DFT results

[rVV10] C16H12N8Se2 (P-1): average volume per atom = 10.5 Å³/atom
[HSE06] Cs1 Te5 Ti1 U1 (Pmma): N(E) within ~0.4 eV of E_F = 0.258 states/eV per atom, spin polarisation in the vicinity of the Fermi level = 10.14 %, highest spin magnetic moment among all atomic sites = 1.995 μ_B
[TM] Br1 Co1 O6 Rb1 (P312), at the lattice parameters of RbCoO6I: magnetic moment = 0.11 Bohr magnetons per atom
[LDA] Pd6Si (P4/mmm): average volume per atom = 14.4 Å³/atom
[r2SCAN] Cr1 N1 (P6_3/mmc), uniaxially strained by -2% along [1-100]: average strain perpendicular to the loading direction = 0.425 %
[r2SCAN] Nb2 Se3 (P2_1/m), +1.5% [001]/[010] shear strain: N(E) within ~0.2 eV of E_F = 0.461 states/eV per atom, energy relative to the unstrained structure = 0.669 meV per atom, σ_shear = 0.691 GPa
[r2SCAN] Al1 O1 Sc3 (Pm-3m), biaxially strained by +1.5% in the (111) plane: N(E) within ~0.2 eV of E_F = 0.691 states/eV per atom, energy relative to the unstrained structure = 5.168 meV per atom, average in-plane stress (σ_xx + σ_yy)/2 (tensile > 0) = 3.294 GPa
[PET-MAD-S 1.6+D3(BJ) (machine-learned potential)] Al2 Ga5 Sb7 (I-4m2), uniaxially strained by +1.2% along [001]: energy relative to the unstrained structure = 0.609 meV per atom, uniaxial stress σ (positive in tension) = 0.591 GPa
[PBEsol] Co2 Ni2 Pt1 Si10 (R3m), external pressure of 3 GPa: N(E) within ~0.4 eV of E_F = 0.219 states/eV per atom
[PET-OMAD-S (machine-learned potential)] Hg2 Li1 Te4 Tl1 (Ama2): enthalpy of formation = -0.27 eV/atom
[PBEsol] Ge1 O4 Sc2 (Fd-3m): m_h* (harmonic average over directions) = 1.107 m0
[r2SCAN] Pb2 S3 Sn1 (I4/mmm): enthalpy of formation = -0.59 eV/atom